Calculated properties

We ran DFT-LDA on anti-CdI2-type Ti2O (space group P-3m1, trigonal) and found that its lowest optical phonon at the zone centre (negative if imaginary) is 165.2 cm⁻¹.

We ran MACE-MPA-0 (machine-learned potential) on Zn6S2TeSe3 (space group P1, triclinic) (uniaxial [001] strain of +1.5%) and found that its energy relative to the unstrained cell is 1.167 meV/atom and its uniaxial stress, positive in tension is 1.075 GPa.

We ran GGA-PBEsol on LaPt4Zn (space group F-43m, cubic) and found that its Drude plasma energy (mean over directions) is 3.828 eV, its resistivity times mean free path, ρλ (mean over directions) is 19.05 10⁻¹⁶ Ω m², its Poisson's ratio (Hill average) is 0.378, its longitudinal speed of sound in a polycrystal is 3.977 km/s, its transverse speed of sound in a polycrystal is 1.761 km/s and its elastic Debye temperature is 225.9 K.

When NbPdS2 (space group P-6m2, hexagonal) is calculated with GGA-PBEsol, the density is 6.366 g/cm³, the mean distance to the nearest neighbour is 2.311 Å, the lattice constant a is 3.205 Å, the lattice constant c is 7.724 Å and the mean distance from the Nb site to its 6 nearest neighbours is 2.443 Å.

We ran HSE on HgCd2Te3 (space group Pmn2_1, orthorhombic) and found that its formation energy is -0.49 eV per atom.

We ran vdW-DF-cx on CuCNSe (space group R3m, rhombohedral) and found that its elastic constant C13 is 32.30 GPa, its elastic constant C33 is 165.9 GPa, its elastic constant C44 is 4.74 GPa, its Poisson's ratio (Hill average) is 0.386, its longitudinal speed of sound in a polycrystal is 4.032 km/s and its transverse speed of sound in a polycrystal is 1.735 km/s.

When GaAlB2N4 (space group Cm) is calculated with GGA-PBEsol, the static dielectric constant is 10.5.

We ran GGA-PBEsol on ordered Mo0.75W0.25Se3 (space group P-1, triclinic) and found that its lowest optical phonon at the zone centre (negative if imaginary) is 30.51 cm⁻¹.